Calculations on cubic VScBa2O6 [Fm-3m, #225] with PBE+U yield a lattice constant a of 8.124 Å.

Calculations on tetragonal Ta2HgO6 [P42/mnm, #136] with BEEF-vdW yield a lowest optical phonon at the zone centre (negative if imaginary) of 38.33 cm⁻¹.

With r²SCAN, we obtain for trigonal Al3Pt2 [P-3m1, #164] (-1.2% uniaxial strain along [0001]) a lattice constant a of 4.220 Å, a lattice constant c of 5.132 Å, a density of 9.884 g/cm³, a mean distance to the nearest neighbour of 2.496 Å, a shortest distance from Al to its first shell of neighbours of 2.475 Å and a longest distance from Al to its first shell of neighbours of 3.034 Å. As measured, unstrained Al3Pt2 (Ni2Al3 type, P-3m1) has a = 4.208, c = 5.172 Å. As measured, unstrained Al3Pt2 (phase not stated) has a density of 9.862 g/cm³ (phase stable below 1794 K, X-ray).

Calculations on orthorhombic ScHSSe [Cmc21, #36] with AK13 yield a mean electron effective mass of 1.73 electron masses.

Calculations on tetragonal ordered In0.75Ga0.25Sb [I-42m, #121] (+2% uniaxial strain along [110], other dimensions held) with MS1 yield an energy relative to the unstrained cell of 3.132 meV/atom and a uniaxial stress, positive in tension of 1.451 GPa.

Calculations on Pb2CdS3 [I4/mmm] (+1.5% biaxial strain in the (110) plane) with LDA yield an energy relative to the unstrained cell of 5.047 meV/atom and a mean in-plane stress, positive in tension of 2.224 GPa.

With AM05, we obtain for CrNi6Al [P4/mmm] a net magnetic moment of 0.16 μB per atom.

With HSE12s, we obtain for hexagonal TaTi5 [P-62m, #189] (-2.4% uniaxial strain along [0001]) a volume of 17.2 Å³ per atom.

With MS0, we obtain for trigonal V3Se2Te4 [P3m1, #156] a computed band gap of 0.00 eV.

With MACE-MPA-0 (machine-learned potential), we obtain for Pb2GeMgTe4 [Cmmm] (at 6 GPa) a volume of 28.3 Å³ per atom.

Calculations on hexagonal In2CN2O2 [P63/mmc, #194] with HSE yield a volume of 12.5 Å³ per atom.

Calculations on hexagonal RuNbSi [P-62m, #189] (on the lattice of HfRuSi) with WC yield a density of states within about 0.2 eV of the Fermi level of 0.982 states/eV per atom.

Calculations on trigonal Y2Se3 [P-3m1, #164] with GGA-PBEsol yield a computed smallest direct gap of 1.498 eV.

With PET-MAD-S 1.6 (machine-learned potential), we obtain for Gd2S3-type Y2O3 [Pnma, #62] (+0.8% biaxial strain in the (001) plane) an energy relative to the unstrained cell of 1.460 meV/atom and a mean in-plane stress, positive in tension of 2.234 GPa.

Calculations on BaMgAuSi2 [I-4m2] with MACE-MPA-0 (machine-learned potential) yield a bulk modulus of 65 GPa.

With HSE06+D3, we obtain for C2H6N4S2 [P21/c] a computed smallest direct gap of 2.728 eV.

With r²SCAN, we obtain for Nb2MoReS8 [P3m1] (remark: doubtful: it includes the strain energy of another functional's geometry) a formation energy of -0.95 eV per atom.

With HSE, we obtain for monoclinic Cr3WP6Sb2 [Cm, #8] (remark: doubtful: it includes the strain energy of another functional's geometry) a formation energy of 0.01 eV per atom.

With r²SCAN, we obtain for Ga2Al2NP3 [Cm] (+2% biaxial strain in the (100) plane, other dimensions held) (remark: doubtful) a mean electron effective mass of 0.34 electron masses.

Calculations on rhombohedral LiN3 [R-3m, #166] with MACE-MPA-0 (machine-learned potential) (remark: doubtful: the cell is unstable against strain in DFT) yield an elastic constant C44 of 12.03 GPa, a Poisson's ratio (Hill average) of 0.274, a longitudinal speed of sound in a polycrystal of 5.923 km/s, a transverse speed of sound in a polycrystal of 3.306 km/s and an elastic Debye temperature of 476.4 K.

Calculations on triclinic C16H4F6P2Se2 [P-1, #2] with PET-OMAD-S+D3(BJ) (machine-learned potential) (remark: doubtful: it relaxed to a cell whose proportions differ from the given one's by over 8%) yield a volume of 12.2 Å³ per atom.

Calculations on orthorhombic SnCuPAs [I212121, #24] with PET-OMat-S (machine-learned potential) (remark: without LO-TO splitting) yield a highest zone-center phonon frequency of 309 cm⁻¹.

Calculations on LiHF2 [R-3m] with N12 yield a volume of 8.2 Å³ per atom.

With LDA, we obtain for orthorhombic Al2SnO4 [Cmcm, #63] (remark: doubtful) a hole mass (harmonic mean over directions) of 0.616 m_e.

Calculations on tetragonal SnCoCa [P4/nmm, #129] with GGA-PBEsol yield a net magnetic moment of 0.19 μB per atom.

Calculations on rhombohedral Al8PAs5Sb2 [R3m, #160] (+1% biaxial strain in the (11-20) plane) with GGA-PBEsol yield a volume of 24.4 Å³ per atom.

Calculations on monoclinic In6Al2P2Sb5As [Cm, #8] with M06-SX yield a computed smallest direct gap of 0.711 eV.

With WC, we obtain for orthorhombic InZnPO [Pmc21, #26] (-1.5% uniaxial strain along [100]) a density of states within about 0.2 eV of the Fermi level of 0.091 states/eV per atom.

Calculations on tetragonal AlIr2Mn2Ti2Ge [P-4m2, #115] with optB86b-vdW yield a net magnetic moment of 0.09 μB per atom.

Calculations on trigonal CrCsSO6 [P312, #149] (spins parallel) with r²SCAN yield a volume of 14.6 Å³ per atom.

With SevenNet-l3i5 (machine-learned potential), we obtain for trigonal RuV2 [P-3m1, #164] a formation energy of -0.29 eV per atom.

Calculations on Al7P6Sb [Cm] (+1.5% uniaxial strain along [010], other dimensions held) with r²SCAN yield a mean distance to the nearest neighbour of 2.393 Å, a shortest distance from P to its first shell of neighbours of 2.361 Å and a longest distance from P to its first shell of neighbours of 2.411 Å.